Simulation summary

Ta2InSe2S2 in No. 44; r²SCAN+SOC; theoretical bandgap energy: 0.0 eV
TiNb2Si3Ge3 in No. 5; PET-OMat-S (machine-learned potential); transverse elastic wave velocity in the polycrystal: 3.995 km s⁻¹; θD from the mean sound velocity: 528.1 K
YCuO3 in Pnma, neutral O vacancy (next to 1 Cu), 40-atom cell, from the pure elements; PBEsol (remark: doubtful); formation energy E_f: 1.7 eV
NiC4N2H8O4 in C2/m, sheet, 1 layer; r2SCAN; maximum spin magnetic moment on a single atom: 1.672 μB